{"formula": "Nb", "sg": "Im-3m, cubic", "case": "cleavage along a (110) plane decorated with H interstitials, H coverage 3.24 atoms nm⁻² or 1 per 4 primitive 1×1 cells of the plane, no net cell charge, cut through a 2.34 Å interlayer gap, H embedded in the bulk before separation", "xc": "DFT (r2SCAN)", "q_Bader(H) [e]": -0.68, "shortest H-Nb interatomic distance [Å]": 1.922, "length increase ΔL perpendicular to the sheet [Å]": 0.09}